First-principles data

## La4SiTeSe2 (space group P2/m)
r²SCAN+rVV10 results
shear modulus of elasticity: 36.0 GPa
Young modulus: 91.3 GPa
Poisson's coefficient ν: 0.27
density: 5.97 g/cm^3
hydrostatic bulk modulus: 66.0 GPa
A_U: 1.8

## Sr2La2CoFeO8 (space group Pm)
r²SCAN+U results
nearest-neighbour bond length d(Co–O): 1.89 angstrom
nearest-neighbour bond length d(Fe–O): 1.92 angstrom
nearest-neighbour bond length d(La–O): 2.31 angstrom
nearest-neighbour bond length d(Sr–O): 2.42 angstrom

## RbFe2PdCl8 (space group C2/m)
r²SCAN+U+rVV10 results
average Rb Bader charge: 0.90 e
average Fe Bader charge: 1.58 e
average Pd Bader charge: 0.61 e
average Cl Bader charge: -0.58 e

## Sr2NiIr3As4 (space group P-4m2)
r2SCAN results
R at λ = 450 nm: 41 %
R at λ = 550 nm: 43 %
R at λ = 633 nm: 51 %
R at λ = 650 nm: 53 %